Computed values

Task: estimate the G0W0 with spin-orbit coupling result for PbGeB<sub>2</sub>O<sub>6</sub> [No. 148].
Answer: calculated VBM–CBM gap 6.16 eV

Q: What does r2SCAN+rVV10 give for AlPd<sub>2</sub>Ca<sub>2</sub> [No. 15]?
A: The calculated VBM–CBM gap is 0.00 eV.